Calculated properties

AlCl3 adsorbed at the a-SiO2 surface with an F density of 4.1 per nm², intact molecule, surface coverage 0.69 nm^-2 by r2SCAN+rVV10 (remark: one small patch, and a learned potential made the glass; the surface is metastable, as it has a lower form) -> closest bonding distance of adsorbate Al to surface O 1.97 Å, largest change in Al-Cl bond length on adsorption 0.036 Å
the reaction Ta(NH2)I4* → Ta(NH2)I3* + I* on N-terminated ε-TaN(10-11) by optB88-vdW//rev-vdW-DF2 (remark: the same calculation in rev-vdW-DF2 missed its lab check; the barrier may be far too high, as the path may not begin at the reactant's lowest pose) -> activation energy (Ea) relative to the adsorbed reactant state 0.67 eV
Mo5Si3 (I4/mcm), off-center N on Si's site, the 4a Si site by r2SCAN + defect scattering theory (remark: not checked against measurements; another form has nearly the same energy) -> isotropic average of the dilute-limit defect resistivity per at.% 38.5 μΩ cm per at.%, specific residual resistivity along the a axis (dilute limit) 37.2 μΩ cm per at.%, dilute-limit defect resistivity per at.% for current along c 41.0 μΩ cm per at.%
sapphire (Al2O3), F on the O site, charge +1, C2 symmetry, atom: the defect's F, with 4 Al as neighbours by r2SCAN -> highest local vibrational mode (LVM) frequency with only this atom allowed to move 407 cm-1, Einstein wavenumber along the intermediate principal axis (all other atoms fixed) 356 cm-1, lowest vibrational wavenumber from the single-atom partial Hessian (all other atoms frozen) 304 cm-1
amorphous indium zinc oxide with an atomic In:Zn ratio of 2:1, In atom (bonded to 5 O; 3.94 Å from the defect) at an O vacancy holding one H (charge -1; as H on metal; the missing O was bonded to 3 In and 1 Zn; nearest metals Zn at 1.8 Å, In at 1.8 Å, In at 2.2 Å, Zn at 2.9 Å and In at 3.2 Å) by LAK on r2SCAN geometries (remark: such values missed their lab check, which had only other elements; a learned potential made the glass; it may ionize in a larger cell; metals trap two of the electrons, and in HSE06 such forms are almost never as stable as charge +1) -> QCC C_Q for In-115 321 MHz
AlN, Br on the N site by HSE06 (remark: this charge state isn't settled) -> nearest-neighbour Br–Al distance, charge state +2 2.34 Å, Br dopant offset from the lattice site at q = +2 0.11 Å, nearest-neighbour Br–Al distance, charge state 0 2.35 Å, Br dopant offset from the lattice site at q = 0 0.12 Å, nearest-neighbour Br–Al distance, charge state -1 2.35 Å, Br dopant offset from the lattice site at q = -1 0.09 Å
dissociation of adsorbed cyclo[CH(O)CHCHCHCHCH] into adsorbed C6H6 and O on the Mo(110) surface by RPBE//rev-vdW-DF2 (remark: not checked against measurements) -> reaction energy for separately adsorbed reactants and products -1.94 eV
amorphous In-Ga-Zn oxide (In:Ga:Zn = 1:1:2), O atom (bonded to 2 In and 1 Zn; 3.79 Å from the defect) at an O vacancy holding one H (charge -1; as H on metal; the missing O was bonded to 1 In and 2 Zn; nearest metals Zn at 1.9 Å, Zn at 2.3 Å, Zn at 2.9 Å, In at 2.9 Å and Zn at 3.3 Å) by LAK on r2SCAN geometries (remark: such values missed their lab check; a learned potential made the glass; it may ionize in a larger cell; metals trap two of the electrons, and in HSE06 such forms are almost never as stable as charge +1; includes a lasting rearrangement of the glass) -> oxygen-17 quadrupolar coupling C_Q -4.41 MHz